DFT results

| compound | space group | system | method | remark | result |
|---|---|---|---|---|---|
| monoclinic ordered Ba0.5Sr0.5TiO3 | Cm | - | DFT-PBE | doubtful | direction-averaged hole mass m_h (harmonic mean) 1.504 m_0 |
| baddeleyite O2Ti | - | (100)-plane biaxial strain: +2% | DFT-HSE06 | doubtful: it includes the strain energy of another functional's geometry | E(ε) − E(0) 7.437 meV/atom |
| tetragonal CdCu | P4mm | - | PBE+D3 | - | mean density of states in a window of roughly ±0.2 eV centred on E_F 0.285 states/eV per atom |
| L1₂-ordered AgPt3 | - | (110)-plane biaxial strain: +0.5% | DFT-PBEsol | - | calculated density 18.73 g/cm³; avg. NN distance r_NN 2.772 Å; smallest first-neighbour distance of silver 2.772 Å; longest Ag bond length in the first coordination shell 2.800 Å; out-of-plane strain normal to (110) -0.490 % |